First-principles data

Q: What does DFT (r2SCAN) give for YPt2GaAl (I-4m2)?
A: The calculated band gap is 0.00 eV.

Task: estimate the r2SCAN+U result for triclinic H₃O₃V (P-1, triclinic).
Answer: magnetization 0.43 T

Task: estimate the DFT (r2SCAN) result for triclinic Ga₃La₂Ru₂ (P-1, triclinic).
Answer: unscreened plasma energy of the conduction electrons 3.14 eV, lowest unscreened intraband plasma energy over electric-field directions 2.64 eV, first (lowest) plasmon energy 13.62 eV, solar absorptance of an opaque sample 44 %, visible light transmission (VLT) through a 10 nm film 22 % and spectral width of the hyperbolic regime 0.00 eV

Q: What does DFT (r2SCAN) give for HfZrCO (R3m)?
A: The elastic shear modulus is 123 GPa, the elastic modulus is 309 GPa, the transverse contraction ratio is 0.26, the crystallographic density D_x is 9.94 g/cm³, the inverse volume compressibility is 214 GPa and the universal elastic anisotropy index is 0.14.

Task: estimate the DFT (r2SCAN) result for monoclinic Au₂RhSn₄ (C2/m, monoclinic).
Answer: real part of the dielectric constant at a wavelength of 633 nm -4.3 and ε_2 at 633 nm 24

Q: What does DFT (r2SCAN) give for monoclinic AuPtZn₄ (C2/m, monoclinic)?
A: The reflectance at 450 nm is 54 %, the reflectance at 550 nm is 60 %, the reflectance at 633 nm is 72 % and the reflectance at 650 nm is 74 %.

Task: estimate the DFT (r2SCAN) result for tetragonal BaNa₂O₄Pb (I-42m, tetragonal).
Answer: formation enthalpy -1.76 eV atom⁻¹

Q: What does DFT (r2SCAN) give for Co2BeGe (Fm-3m)?
A: The electron occupation of the 3d subshell per cobalt atom is 8.0, the occupied Co 3d band centre relative to E_F is -2.10 eV, the electron occupation of the 4s subshell per germanium atom is 1.2, the occupied Ge 4s band centre relative to E_F is -10.51 eV, the electron occupation of the 4p subshell per germanium atom is 2.8 and the occupied Ge 4p band centre relative to E_F is -5.23 eV.